Simulation summary

We ran r2SCAN with a full core hole on an O atom (neighbours Ga at 1.92 Å (which has 6 O), In at 2.10 Å (6 O), In at 2.12 Å (6 O)) in amorphous InGaZnO4 (defect-free, quenched sample 6, 1 eV broadening, energy scale calibrated to ZnO's measured peak) (remark: such values missed their lab check; a learned potential made the glass) and found that its onset of the O K-edge absorption (where the cross-section reaches 0.25 Mb) is 531.74 eV, its centroid of the O K-edge absorption (over 528 to 548 eV) is 538.43 eV, its peak energy of the O K-edge absorption (1st of 3 peaks) is 533.5 eV, its peak energy of the O K-edge absorption (2nd of 3 peaks) is 535.6 eV and its peak energy of the O K-edge absorption (3rd of 3 peaks) is 538.5 eV.